Calculated properties

When a Ga atom (bonded to 4 O; 3.67 Å from the defect) at an O vacancy holding one H (charge -1; as H on metal; the missing O was bonded to 1 In, 1 Ga and 1 Zn; nearest metals In at 1.6 Å, Ga at 1.7 Å, Zn at 2.5 Å, Zn at 2.7 Å and Ga at 3.7 Å) in amorphous InGaZnO$_4$ (a-InGaZnO$_4$) is calculated with DFT (r2SCAN) (remark: not checked against measurements; a learned potential made the glass; metals trap two of the electrons, and in HSE06 such forms are almost never as stable as charge +1; without the cell's charged background, about 0.2 eV higher per unit of positive charge; with the core hole its sign may differ), the initial-state Ga 1s core-level shift (CLS) from the mean Ga binding energy in the defect-free film is -0.46 eV and the initial-state ΔBE(Ga 1s) vs. the same atom without the defect is 0.01 eV.